DFT results

crystal, system, method, remark, result
amorphous HfO2 with 6.7 OH per nm², "bis(cyclopentadienyl)dimethylhafnium adsorbed on a full inhibitor layer of butanethiol (bound by BuSH + OH* → C4H9S* + H2O; 3.3 per nm²), 1.19 nm² cell, gas at 10 Pa", transition-state theory on rev-vdW-DF2//r2SCAN+rVV10, not checked against measurements; one patch of a glass that a learned potential made; with estimated vibrations, "log10 of the equilibrium fractional coverage by the intact molecule, ignoring reactions (250 °C) -8.9"
bare TiN(100), "bis(ethylcyclopentadienyl)ruthenium adsorbed on a full inhibitor layer of dichlorodimethylsilane (bound by SiMe2Cl2 → SiC2H6Cl* + Cl*; 1.7 per nm²), less one molecule per cell,, 1.78 nm² cell, gas at 10 Pa", transition-state theory on rev-vdW-DF2//r2SCAN+rVV10, not checked against measurements; with estimated vibrations, "log10 of the equilibrium fractional coverage by the intact molecule, ignoring reactions (250 °C) -3.6"
clean ruthenium (0001) surface, "(cyclopentadienyl)tris(dimethylamido)hafnium adsorbed on a full inhibitor layer of acetic acid (bound by AcOH → C2H3O2* + ½ H2; 7.6 per nm²), surface cell area 1.57 nm², p = 10 Pa", transition-state theory on rev-vdW-DF2//r2SCAN+rVV10, not checked against measurements; with estimated vibrations, "log10 of the equilibrium fractional coverage by the intact molecule, ignoring reactions (250 °C) -11.3"
clean cobalt (0001) surface, "tricarbonyl(trimethylenemethane)ruthenium adsorbed on a full inhibitor layer of acetic acid (bound by AcOH → C2H3O2* + ½ H2; 6.8 per nm²), less one molecule per cell,, surface cell area 1.47 nm², p = 10 Pa", transition-state theory on optB88-vdW//r2SCAN+rVV10, not checked against measurements; with estimated vibrations, "log10 of the equilibrium fractional coverage by the intact molecule, ignoring reactions (250 °C) -6.2"
amorphous SiO2 film surface with an areal OH density of 4.1/nm², "tris(dimethylamino)(methyl)silane adsorbed, surface cell area 1.45 nm², p = 10 Pa", transition-state theory on ωB97M-V//r2SCAN+rVV10, not checked against measurements; one patch of a glass that a learned potential made; the slab has a lower form, "log10 of the equilibrium fractional coverage by the intact molecule, ignoring reactions (250 °C) -5.4"
amorphous Si3N4 with surface densities of 4.3 NH2 and 4.3 NH per nm², "butanal adsorbed, surface cell area 1.16 nm², p = 10 Pa", transition-state theory on ωB97M-V//r2SCAN+rVV10, not checked against measurements; one patch of a glass that a learned potential made; the slab has a lower form, "log10 of the equilibrium fractional coverage by the intact molecule, ignoring reactions (250 °C) -6.4"
amorphous Al2O3 film surface with an areal OH density of 7.2/nm², "isopropanol adsorbed, surface cell area 1.11 nm², p = 10 Pa", transition-state theory on rev-vdW-DF2//r2SCAN+rVV10, not checked against measurements; one patch of a glass that a learned potential made; the slab has a lower form, "log10 of the equilibrium fractional coverage by the intact molecule, ignoring reactions (250 °C) -3.3"
a-WO3 with 4.1 OH/nm² (W native oxide model), "MoCl5 adsorbed on a full inhibitor layer of butanethiol (bound by BuSH + OH* → C4H9S* + H2O; 4.1 per nm²), surface cell area 1.46 nm², p = 10 Pa", transition-state theory on r2SCAN+rVV10, not checked against measurements; one patch of a glass that a learned potential made; with estimated vibrations, "log10 of the equilibrium fractional coverage by the intact molecule, ignoring reactions (400 °C) -8.5"